## NdNiSi3 (Cmmm)
r2SCAN results
remark: 4f moments left out
magnetic moment per atom: 0.00 μ_B/atom

## KMgP (P4/nmm)
r2SCAN results
magnetic moment per atom: 0.00 μ_B/atom

## CuPt-ordered In2SbAs (R3m)
r2SCAN results
magnetic moment per atom: 0.00 μ_B/atom

## Sc<sub>5</sub>GeS<sub>5</sub> (C2/m)
r2SCAN results
magnetic moment per atom: 0.00 μ_B/atom

## Ta<sub>2</sub>Pd<sub>3</sub>Se<sub>8</sub> (Pbam)
r2SCAN+rVV10 results
magnetic moment per atom: 0.00 μ_B/atom

## germanium(IV) sulfide (Fd-3m)
r2SCAN results
magnetic moment per atom: 0.00 μ_B/atom

## Ni<sub>2</sub>Zn<sub>3</sub>Ge (Fd-3m)
r2SCAN results
magnetic moment per atom: 0.00 μ_B/atom

## YRh<sub>3</sub>As<sub>2</sub> (C2/m)
r2SCAN results
magnetic moment per atom: 0.00 μ_B/atom

## Sr<sub>2</sub>IrO<sub>3</sub> (Immm)
r2SCAN results
magnetic moment per atom: 0.00 μ_B/atom

## TiW (Fd-3m)
r2SCAN results
magnetic moment per atom: 0.44 μ_B/atom

## HgC<sub>4</sub>F<sub>6</sub> (P-1)
HSE06+D3 results
magnetic moment per atom: 0.00 μ_B/atom

## La<sub>3</sub>CoZn (C2/m)
r2SCAN results
magnetic moment per atom: 0.00 μ_B/atom